Simulation summary

## Sc2Hf2Ir3 (space group C2/m)
rMS-RPBEl results
density of electronic states g(E) within roughly 0.4 eV on either side of the Fermi level: 0.370 states/eV per atom

## In1 Mg4 Pd3 (space group P4/mmm), point defect Mg_In⁰, 32-atom simulation cell
HSE12 results
density of electronic states g(E) within roughly 0.4 eV on either side of the Fermi level: 0.279 states/eV per atom

## L12 TiPt₃, point defect Zr_Pt, doped with 8.33% zirconium
HSE12s results
density of electronic states g(E) within roughly 0.4 eV on either side of the Fermi level: 0.546 states/eV per atom

## Pd4 Sb3 Sn1 Sr2 (space group P4̄m2), point defect Srᵢ⁰, 30-atom simulation cell
r2SCAN results
density of electronic states g(E) within roughly 0.4 eV on either side of the Fermi level: 0.428 states/eV per atom

## Ag2 Mn1 Pd9 (space group P4/mmm), point defect Cu_Pd (site 1 of 4), 1 of 18 replaced
PBEsol results
density of electronic states g(E) within roughly 0.4 eV on either side of the Fermi level: 0.911 states/eV per atom
spin polarization ratio near the Fermi energy: 4.55 %
net magnetic moment of the simulation cell (spin only): 9.53 μ_B
maximum spin magnetic moment on a single atom: 3.854 μ_B

## Ga2 Hf6 Ni1 (space group P6̄2m)
r2SCAN results
density of electronic states g(E) within roughly 0.4 eV on either side of the Fermi level: 0.896 states/eV per atom

## Sr2CuO3 (space group Immm), Hf substituting for Cu, 1 in 5
r2SCAN results
density of electronic states g(E) within roughly 0.4 eV on either side of the Fermi level: 0.240 states/eV per atom

## C1 La1 Sc1 (space group Pmmn), point defect Scᵢ⁰, 36-atom simulation cell
HSEsol results
density of electronic states g(E) within roughly 0.4 eV on either side of the Fermi level: 0.564 states/eV per atom

## Al4 Li3 Mg1 (space group P4̄m2)
LDA results
density of electronic states g(E) within roughly 0.4 eV on either side of the Fermi level: 0.342 states/eV per atom

## RhPt2Zn4 (space group I4/mmm), neutral Rh vacancy, 28-atom cell
r2SCAN-L results
density of electronic states g(E) within roughly 0.4 eV on either side of the Fermi level: 0.347 states/eV per atom

## 1T-NbSe₂
GFN1-xTB (tight binding) results
density of electronic states g(E) within roughly 0.4 eV on either side of the Fermi level: 1.033 states/eV per atom

## Ge1 Mn2 Ni5 (space group Pbam)
r2SCAN results
density of electronic states g(E) within roughly 0.4 eV on either side of the Fermi level: 0.414 states/eV per atom
spin polarization ratio near the Fermi energy: -9.56 %
maximum spin magnetic moment on a single atom: 3.722 μ_B

## O4 Ta1 V1 (space group I4₁md), point defect Zr_Ta, 1 of 6 replaced
PBEsol results
density of electronic states g(E) within roughly 0.4 eV on either side of the Fermi level: 0.348 states/eV per atom
spin polarization ratio near the Fermi energy: 95.80 %
net magnetic moment of the simulation cell (spin only): 11 μ_B
maximum spin magnetic moment on a single atom: 1.503 μ_B

## Bi1 Ge2 Hf1 O8 (space group I4̄m2)
HSE06 results
density of electronic states g(E) within roughly 0.4 eV on either side of the Fermi level: 0.126 states/eV per atom

## Fe1 Ge1 Mn1 (space group Pnma), point defect Si_Ge, doped with 25% silicon
r2SCAN results
density of electronic states g(E) within roughly 0.4 eV on either side of the Fermi level: 0.366 states/eV per atom
spin polarization ratio near the Fermi energy: -29.33 %
net magnetic moment of the simulation cell (spin only): 20.57 μ_B
maximum spin magnetic moment on a single atom: 3.265 μ_B

## C1 Mo2 N3 Ta2 (space group P3m1), point defect W_Mo (next to 3 C and 3 N), doped with 25% tungsten
LDA results
density of electronic states g(E) within roughly 0.4 eV on either side of the Fermi level: 0.317 states/eV per atom